r2SCAN+rVV10 gives the barium copper antimonide BaCuSb (#194) an imaginary part of the interband dielectric function at 0.5 eV of 0.06, an imaginary part of the interband dielectric function at 0.75 eV of 0.04, an imaginary part of the interband dielectric function at 1 eV of 0.28, an imaginary part of the interband dielectric function at 1.25 eV of 2.4, an imaginary part of the interband dielectric function at 1.5 eV of 5.4 and an imaginary part of the interband dielectric function at 2 eV of 21.
r²SCAN gives the titanium copper phosphide TiCu2P2 (#164) an imaginary part of the interband dielectric function at 0.5 eV of 24, an imaginary part of the interband dielectric function at 0.75 eV of 33, an imaginary part of the interband dielectric function at 1 eV of 29, an imaginary part of the interband dielectric function at 1.25 eV of 26, an imaginary part of the interband dielectric function at 1.5 eV of 22 and an imaginary part of the interband dielectric function at 2 eV of 22.
r²SCAN gives Mg2PdCuGa4 (Amm2) an imaginary part of the interband dielectric function at 3 eV of 18 and an imaginary part of the interband dielectric function at 5 eV of 4.9.
r²SCAN gives La2Ni2GeSi (P4mm) an imaginary part of the interband dielectric function at 0.5 eV of 29, an imaginary part of the interband dielectric function at 0.75 eV of 25, an imaginary part of the interband dielectric function at 1 eV of 27, an imaginary part of the interband dielectric function at 1.25 eV of 23, an imaginary part of the interband dielectric function at 1.5 eV of 18 and an imaginary part of the interband dielectric function at 2 eV of 16.
r²SCAN gives Ca3MgPt8 (R3m) an imaginary part of the interband dielectric function at 3 eV of 11 and an imaginary part of the interband dielectric function at 5 eV of 6.0.
r²SCAN gives Fe2Ni5Cu (I4/mmm) an imaginary part of the interband dielectric function at 0.5 eV of 29, an imaginary part of the interband dielectric function at 0.75 eV of 27, an imaginary part of the interband dielectric function at 1 eV of 24, an imaginary part of the interband dielectric function at 1.25 eV of 31, an imaginary part of the interband dielectric function at 1.5 eV of 36 and an imaginary part of the interband dielectric function at 2 eV of 27.
r²SCAN gives intermetallic VCo2Zn (#123) an imaginary part of the interband dielectric function at 3 eV of 27 and an imaginary part of the interband dielectric function at 5 eV of 7.9.
r²SCAN gives intermetallic Zr4IrAg (#123) an imaginary part of the interband dielectric function at 0.5 eV of 64, an imaginary part of the interband dielectric function at 0.75 eV of 58, an imaginary part of the interband dielectric function at 1 eV of 45, an imaginary part of the interband dielectric function at 1.25 eV of 33, an imaginary part of the interband dielectric function at 1.5 eV of 31 and an imaginary part of the interband dielectric function at 2 eV of 25.
r²SCAN gives the titanium gallium phosphide Ti4GaP (#124) an imaginary part of the interband dielectric function at 3 eV of 12 and an imaginary part of the interband dielectric function at 5 eV of 8.6.
r²SCAN gives intermetallic Sc2MgIn9 (#123) an imaginary part of the interband dielectric function at 0.5 eV of 111, an imaginary part of the interband dielectric function at 0.75 eV of 72, an imaginary part of the interband dielectric function at 1 eV of 57, an imaginary part of the interband dielectric function at 1.25 eV of 52, an imaginary part of the interband dielectric function at 1.5 eV of 45 and an imaginary part of the interband dielectric function at 2 eV of 24.
r²SCAN gives intermetallic VRu2Be (#123) an imaginary part of the interband dielectric function at 3 eV of 37 and an imaginary part of the interband dielectric function at 5 eV of 11.
r²SCAN predicts that intermetallic Hf6ZnBi2 (#189) has an imaginary part of the interband dielectric function at 0.5 eV of 24, an imaginary part of the interband dielectric function at 0.75 eV of 28, an imaginary part of the interband dielectric function at 1 eV of 29, an imaginary part of the interband dielectric function at 1.25 eV of 29, an imaginary part of the interband dielectric function at 1.5 eV of 20 and an imaginary part of the interband dielectric function at 2 eV of 22.
r²SCAN predicts that Ba3Ru2Sn7 (Cmmm) has an imaginary part of the interband dielectric function at 3 eV of 12 and an imaginary part of the interband dielectric function at 5 eV of 6.8.
r2SCAN+rVV10 gives BaIrGeBi (#129) an imaginary part of the interband dielectric function at 3 eV of 7.6 and an imaginary part of the interband dielectric function at 5 eV of 6.6.
r²SCAN gives intermetallic Sc3PdPt2Ga3 (#189) an imaginary part of the interband dielectric function at 3 eV of 15 and an imaginary part of the interband dielectric function at 5 eV of 8.8.
r²SCAN gives intermetallic ScInSn (#14) an imaginary part of the interband dielectric function at 0.5 eV of 59, an imaginary part of the interband dielectric function at 0.75 eV of 46, an imaginary part of the interband dielectric function at 1 eV of 42, an imaginary part of the interband dielectric function at 1.25 eV of 39, an imaginary part of the interband dielectric function at 1.5 eV of 36 and an imaginary part of the interband dielectric function at 2 eV of 32.
r²SCAN predicts that intermetallic ZnIn4Ga3 (#12) has an imaginary part of the interband dielectric function at 0.5 eV of 171, an imaginary part of the interband dielectric function at 0.75 eV of 141, an imaginary part of the interband dielectric function at 1 eV of 93, an imaginary part of the interband dielectric function at 1.25 eV of 66, an imaginary part of the interband dielectric function at 1.5 eV of 45 and an imaginary part of the interband dielectric function at 2 eV of 25.
r²SCAN gives IrPtZnGa (Pmmm) an imaginary part of the interband dielectric function at 3 eV of 12 and an imaginary part of the interband dielectric function at 5 eV of 6.5.
r²SCAN predicts that intermetallic HfFe4Ir (#216) has an imaginary part of the interband dielectric function at 0.5 eV of 51, an imaginary part of the interband dielectric function at 0.75 eV of 59, an imaginary part of the interband dielectric function at 1 eV of 48, an imaginary part of the interband dielectric function at 1.25 eV of 32, an imaginary part of the interband dielectric function at 1.5 eV of 36 and an imaginary part of the interband dielectric function at 2 eV of 28.
r²SCAN gives intermetallic CaMg3Rh (#11) an imaginary part of the interband dielectric function at 0.5 eV of 90, an imaginary part of the interband dielectric function at 0.75 eV of 55, an imaginary part of the interband dielectric function at 1 eV of 40, an imaginary part of the interband dielectric function at 1.25 eV of 26, an imaginary part of the interband dielectric function at 1.5 eV of 16 and an imaginary part of the interband dielectric function at 2 eV of 9.7.
r²SCAN gives MgZrSb (I4/mmm) an imaginary part of the interband dielectric function at 0.5 eV of 17, an imaginary part of the interband dielectric function at 0.75 eV of 4.5, an imaginary part of the interband dielectric function at 1 eV of 2.9, an imaginary part of the interband dielectric function at 1.25 eV of 5.4, an imaginary part of the interband dielectric function at 1.5 eV of 8.9 and an imaginary part of the interband dielectric function at 2 eV of 6.3.
r²SCAN gives intermetallic La2RuAu (#10) an imaginary part of the interband dielectric function at 3 eV of 16 and an imaginary part of the interband dielectric function at 5 eV of 7.8.
r²SCAN predicts that Y6Zn2Sb (Immm) has an imaginary part of the interband dielectric function at 0.5 eV of 59, an imaginary part of the interband dielectric function at 0.75 eV of 51, an imaginary part of the interband dielectric function at 1 eV of 36, an imaginary part of the interband dielectric function at 1.25 eV of 27, an imaginary part of the interband dielectric function at 1.5 eV of 20 and an imaginary part of the interband dielectric function at 2 eV of 15.
r2SCAN+rVV10 gives RbK2Te3 (Cmcm) an imaginary part of the interband dielectric function at 0.5 eV of 0.80, an imaginary part of the interband dielectric function at 0.75 eV of 0.19, an imaginary part of the interband dielectric function at 1 eV of 0.05, an imaginary part of the interband dielectric function at 1.25 eV of 0.08, an imaginary part of the interband dielectric function at 1.5 eV of 0.16 and an imaginary part of the interband dielectric function at 2 eV of 0.11.